1. TiCl₄ (P2/c, #13): PBE+D3(BJ) lowest optical phonon frequency at Γ (imaginary shown as negative) 46.22 1/cm, direction-averaged optical dielectric constant 3.982, polarization-averaged long-wavelength refractive index 1.995
2. K₄PtNiH₄ (P4/mmm, #123), -3% [110] uniaxial strain: PBEsol lowest optical phonon frequency at Γ (imaginary shown as negative) 32.13 1/cm
3. Co₄AlSi (P-6m2, #187): SevenNet-0 (machine-learned potential) lowest optical phonon frequency at Γ (imaginary shown as negative) -157.6 1/cm
4. α-Mg₃Sb₂: r²SCAN lowest optical phonon frequency at Γ (imaginary shown as negative) 77.56 1/cm
5. TlBiS2 (R-3m), -3.6% uniaxial strain along [11-20]: PBEsol lowest optical phonon frequency at Γ (imaginary shown as negative) 42.81 1/cm
6. MgTiO₃ (P4mm, #99): MACE-MPA-0+D3(BJ) (machine-learned potential) lowest optical phonon frequency at Γ (imaginary shown as negative) 109.7 1/cm
7. RuPtNi6 (Pmm2): PET-OMat-S (machine-learned potential) lowest optical phonon frequency at Γ (imaginary shown as negative) 110.5 1/cm
8. HfNbSi₂ (Immm, #71): PET-OMat-S (machine-learned potential) lowest optical phonon frequency at Γ (imaginary shown as negative) 25.45 1/cm
9. ordered AlTe₀.₅Se₀.₅, 2D sheet: PBEsol+D3(BJ) lowest optical phonon frequency at Γ (imaginary shown as negative) 49.81 1/cm
10. Ga2AsSb (P3m1), on the lattice of In2AsSb: r²SCAN lowest optical phonon frequency at Γ (imaginary shown as negative) 57.63 1/cm
11. inverse perovskite Ca₃SnO, +6.75% shear, axes [001] and [110]: r²SCAN lowest optical phonon frequency at Γ (imaginary shown as negative) 93.26 1/cm
12. K₂NaGaAs₂ (Ibam, #72): PBEsol lowest optical phonon frequency at Γ (imaginary shown as negative) 72.57 1/cm